We ran HSE06 on r2SCAN+rVV10 geometries on B substituting for Al at the 180° domain wall on (213̄0) in wurtzite AlN (an IDB* with a kink every 2½ cells, whose step moves those kinks, at -2% biaxial strain across the polar axis, charge 0, one defect per 81 Å² of wall) (remark: not checked against measurements) and found that its defect-to-DW binding energy (positive means attraction) is 0.310 eV and its defect energy offset between the two domains, magnitude is 0.000 eV.
When the gas-phase reaction Si(NMe2)3(OEt) → SiH(NMe2)3 + MeCHO is calculated with CCSD(T)//PBE0-D3(BJ) (remark: not checked against measurements), the ΔrH(298 K) is 184.7 kJ mol⁻¹.
When interstitial N (Nᵢ) in zinc blende aluminum monophosphide in F4̄3m is calculated with r2SCAN with HSE06 band edges (remark: a lower state may be missing), the (+/0) charge transition level above the VBM is 0.53 eV, the (+/0) charge transition level below the CBM is 1.75 eV, the (0/-) charge transition level above the VBM is 1.68 eV and the (0/-) charge transition level below the CBM is 0.61 eV.
When OsSi (osmium monosilicide) in Pm3̄m is calculated with r2SCAN meta-GGA, the a-axis length is 2.936 Å. When OsSi (Pm-3m) is measured, a = 2.963 Å (CsCl type).